| Compound | System | Theory | Remark | NQCC C_Q for ²H [MHz] | EFG asymmetry parameter η |
|---|---|---|---|---|---|
| underdense amorphous InGaZnO₄ of density 4.75 g/cm³ | H atom (neighbours Ga at 1.55 Å (which has 3 O); nearest O at 2.73 and 2.80 Å) at interstitial H (charge -1; as H on metal; nearest metals Ga at 1.6 Å, In at 2.9 Å, Zn at 2.9 Å, In at 3.1 Å and Zn at 3.1 Å) | LAK on r2SCAN geometries | such values missed their lab check, which had only other elements; a learned potential made the glass; the structure isn't a minimum in HSE06; usually not the lowest form at this charge; includes a lasting rearrangement of the glass | 0.083 | 0.02 |